Computed values

hybrid DFT (HSE06) run on Cd2ZnS2Te (No. 8), (010) surface, 8.3 Å film finished: surface energy σ = 0.27 J/m2
SevenNet-0 (machine-learned potential) run on beta-diniobium carbide, (10-10) surface, 15.6 Å film finished: surface energy σ = 2.39 J/m2